crystal  space group  case  theory  remark  result
α-germanium selenide  Pnma  substitutional Ta on the Ge site (Ta_Ge)  r2SCAN+rVV10  -  closest tantalum–selenium distance, charge state +3 2.38 Å; off-center displacement of Ta (charge state +3) 2.18 Å; closest tantalum–selenium distance, charge state +1 2.58 Å; off-center displacement of Ta (charge state +1) 0.60 Å; closest tantalum–selenium distance, charge state 0 2.60 Å; off-center displacement of Ta (charge state 0) 0.86 Å
wurtzite CdSe  P63mc  Ta on Cd's site  DD-RSH-CAM  -  closest tantalum–selenium distance, charge state +3 2.42 Å; off-center displacement of Ta (charge state +3) 0.02 Å; closest tantalum–selenium distance, charge state +2 2.48 Å; off-center displacement of Ta (charge state +2) 0.02 Å
cristobalite-like GeSe2  I-42d  Ta on Ge's site  HSE06  -  closest tantalum–selenium distance, charge state -2 2.45 Å; off-center displacement of Ta (charge state -2) 0.41 Å
monoclinic As2Se3  P21/c  Ta on As's site, on the 4e site with 3 Se neighbours at a mean 2.42 Å  HSE06  this charge state isn't settled  closest tantalum–selenium distance, charge state +2 2.36 Å; off-center displacement of Ta (charge state +2) 0.69 Å; closest tantalum–selenium distance, charge state +1 2.40 Å; off-center displacement of Ta (charge state +1) 0.60 Å; closest tantalum–selenium distance, charge state 0 2.31 Å; off-center displacement of Ta (charge state 0) 0.83 Å